DFT results

tungsten ditelluride (WTe2), two-dimensional (2D) nanosheet, two layers, turned 180°, Te over a hollow / LDA (VWN) / calculated smallest direct gap 1.075 eV